{"formula": "W4Se3STe4", "sg": "Cm", "xc": "SCAN", "remark": "doubtful: it includes the strain energy of another functional's geometry", "E_f [eV atom⁻¹]": -0.28}
{"formula": "Zn3AsClI2", "sg": "Pm", "xc": "LDA", "E_f [eV atom⁻¹]": -0.65}
{"formula": "Hg2Cd2Se2TeS", "sg": "P1", "xc": "PET-OMat-S+D3(BJ) (machine-learned potential)", "E_f [eV atom⁻¹]": -0.33}
{"formula": "BaLaTi2O5", "sg": "P4/mmm", "xc": "vdW-DF2", "remark": "doubtful: it includes the strain energy of another functional's geometry", "E_f [eV atom⁻¹]": -3.32}
{"formula": "TaW3", "sg": "Immm", "xc": "AM05+SOC", "remark": "doubtful: it includes the strain energy of another functional's geometry", "E_f [eV atom⁻¹]": -0.07}
{"formula": "TiZrSeTe3", "sg": "P3m1", "xc": "HSE06", "remark": "doubtful: it includes the strain energy of another functional's geometry", "E_f [eV atom⁻¹]": -0.96}
{"formula": "MoCo4Al3", "sg": "P4/mmm", "xc": "r2SCAN+rVV10", "E_f [eV atom⁻¹]": -0.38}
{"formula": "ScV2Al4", "sg": "I4/mmm", "xc": "MS2", "E_f [eV atom⁻¹]": -0.37}
{"formula": "Bi4Se3", "sg": "R-3m", "xc": "vdW-DF-cx", "remark": "doubtful: it includes the strain energy of another functional's geometry", "E_f [eV atom⁻¹]": -0.30}
{"formula": "Hf3TaC4", "sg": "Pmmm", "xc": "r²SCAN", "E_f [eV atom⁻¹]": -1.07}
{"formula": "Lu2SiSe", "sg": "P4/mmm", "xc": "MS2", "remark": "doubtful: it includes the strain energy of another functional's geometry", "E_f [eV atom⁻¹]": -1.21}
{"formula": "ScSbS2F2", "sg": "Pmn21", "xc": "SCAN+rVV10", "E_f [eV atom⁻¹]": -2.20}